Computed values

As substituting for S in Cu2ZnSiS2Te2 (C2) (1 in 8) was studied in r2SCAN meta-GGA, where its computed widest gap near the Fermi level equals 0.721 eV and its computed gap between filled and empty levels equals 0.000 eV.
Hf3Zr2Ti2N7 (001) (C2/m) (film thickness 13.9 Å) was studied in rev-vdW-DF2, where its density of states within about 0.2 eV of the Fermi level equals 0.433 states/eV per atom.
The (010) surface of MnCoGe (Pnma) (5.6 Å film) was studied in DFT (PBEsol), where its work function equals 4.64 eV.
Within r2SCAN+rVV10, a Ti-for-Nb substitution in 2H-NbSe2 (1/8 substitution) (remark: doubtful: the cells may be in different spin or electronic states, so their differences needn't come from the stated change) is found to have a density of states within about 0.4 eV of the Fermi level of 0.365 states/eV per atom.
Within optB88-vdW, a neutral Al interstitial in InGa5Al2N8 (P-4m2) (32-atom cell) is found to have a computed widest gap near the Fermi level of 1.337 eV and a computed gap between filled and empty levels of 0.000 eV.
WPd5Cu4 (110) (P4/mmm) (film thickness 3.9 Å) was studied in DFT (PBEsol), where its density of states within about 0.2 eV of the Fermi level equals 0.802 states/eV per atom.
Cs2AgNbS4 (010) (Fddd) (film thickness 14.1 Å) was studied in r2SCAN meta-GGA, where its electron affinity equals 2.78 eV.
Within SCAN+rVV10, a (010) film of ScHf5C6 (~10 Å thick ({110} of the parent cubic lattice), outermost Hf replaced by Ta) is found to have a density of states within about 0.2 eV of the Fermi level of 0.466 states/eV per atom.